Computed values

r2SCAN run on Fe₂Co₂Ga (No. 166) finished: rigidity modulus = 93 GPa, modulus of elasticity in tension = 237 GPa
a calculation of Ce³⁺'s light (r2SCAN+U ΔSCF and a learned potential's force constants) run on Ba₂Ca(BO₃)₂ (No. 12) finished: spectral width of each of the two Ce³⁺ luminescence bands at room temperature = 321 meV
r2SCAN run on NaTa₃O₈ (No. 11) finished: high-frequency dielectric constant ε∞ (r2SCAN) = 3.15
r2SCAN run on Zr₂TaFe₈Al (0001) (No. 160) finished: specific surface energy = 2.13 J/m2
RPBE run on antiperovskite Co₃InN (100), slab: large finished: DFT (RPBE) adsorption energy for H* = -0.10 eV, DFT (RPBE) adsorption energy for S* = -0.907 eV, RPBE adsorption energy of H relative to that of S = 0.81 eV
the study of adsorption in HSE06+D4 (starting from r2SCAN's structures) run on Ti16C5N3 (R-3m), (10-14) surface (remark: on one of two sides that nearly tie) finished: E_ads(N) from HSE06+D4 = -4.30 eV
r2SCAN run on MgMnTiS4 (Imma) finished: bulk modulus B = 73 GPa
r2SCAN+rVV10 run on Y₂O₂(O₂) (No. 12) finished: density = 5.26 g/cm^3, energy relative to competing phases = -16 meV atom⁻¹, cohesive energy per atom = 6.64 eV per atom
HSE06 run on Li₈Nb₂O₉ (No. 2) finished: heat of formation = -2.42 eV per atom
rev-vdW-DF2 run on moncheite (PtTe₂) finished: net magnetic moment μ = 0.00 μB/atom
r2SCAN run on CaRuO4 (P-1), (001) surface finished: IP = 5.92 eV
r2SCAN run on V₂AuC (No. 194) finished: density = 10.44 g/cm^3, energy relative to competing phases = 8 meV atom⁻¹, cohesive energy per atom = 5.54 eV per atom, electronic DOS g(EF) = 0.51 per eV per atom
the study of a defect in HSE06 (with r2SCAN's lattice and size correction) run on Ag₂MgGeO₄ (No. 82), Cu interstitial defect (Cuᵢ) finished: HSE06 ionization energy of the deepest defect level, measured from the nearer band edge = 0.55 eV
HSE06 run on ilmenite (FeTiO₃) finished: theoretical minimum direct energy gap = 2.44 eV, density = 4.80 g/cm^3, energy relative to competing phases = -4 meV atom⁻¹; vs measured: density = 4.7 g/cm³ (ilmenite, specific gravity)
r2SCAN run on Pt₂Bi₃As (No. 4), no spin finished: density = 12.67 g/cm^3, cohesive energy per atom = 3.79 eV per atom, electronic DOS g(EF) = 0.245 per eV per atom
r2SCAN+U run on SrCo₂(AsO₄)₂ (No. 2) finished: theoretical band gap = 3.17 eV